Relaxed structures from a DFT study of the aqueous cleavage of the B-O bond of B(OH)2-OSi(OH)3 (a cluster model of borosilicate glass) by two HF; 3 further explicit waters, its parts already together

They can include metastable forms and fragments. Learned potentials proposed many of the starting structures.

The products' complex (1 B, 2 F, 13 H, 9 O and 1 Si atoms, singlet), relaxed in B3LYP-D4 in a continuum of water:
26
pbc="F F F"
O -1.702 -1.489 -0.819
Si -2 0.058 -0.375
O -3.523 0.425 -0.859
O -1.913 0.262 1.246
O -0.993 1.071 -1.162
B 1.416 0.067 -2.083
O 0.815 -0.74 -2.988
O 1.798 -0.281 -0.819
F 1.77 1.3 -2.5
F 2.171 1.223 1.071
O 0.656 -2.306 0.361
O 0.181 3.049 0.235
O 0.409 -0.559 2.444
H -0.892 -1.91 -0.452
H -4.251 -0.126 -0.537
H -1.094 -0.019 1.722
H 0.567 -1.613 -2.65
H 2.056 0.633 0.27
H 1.443 -1.148 -0.455
H 0.892 2.55 0.681
H 1.04 -3.189 0.475
H 0.61 -1.889 1.255
H -0.382 3.38 0.953
H 0.443 -0.687 3.405
H 1.091 0.108 2.236
H -0.607 1.832 -0.653

The reactants' complex (1 B, 2 F, 13 H, 9 O and 1 Si atoms, singlet), relaxed in B3LYP-D4 in a continuum of water:
26
pbc="F F F"
O -2.146 2.317 -1.981
Si -1.608 1.204 -0.92
O -2.178 1.578 0.551
O -2.075 -0.272 -1.464
O 0.017 1.046 -0.928
B 1.109 1.826 -0.659
O 0.931 3.138 -0.319
O 2.33 1.204 -0.76
F 2.332 -1.774 2.043
F -1.444 0.071 2.596
O -0.377 -1.972 2.032
O -0.383 -2.298 -0.657
O 2.23 -1.53 -0.33
H -2.144 3.255 -1.734
H -1.909 1.028 1.328
H -3.019 -0.489 -1.508
H 1.744 3.634 -0.142
H 3.101 1.748 -0.541
H 2.31 -0.57 -0.541
H -0.956 -0.842 2.333
H 0.593 -1.9 2.189
H -0.457 -2.139 1.055
H -1.025 -1.657 -1.04
H -0.599 -3.163 -1.039
H 2.319 -1.659 0.999
H 1.303 -1.786 -0.564
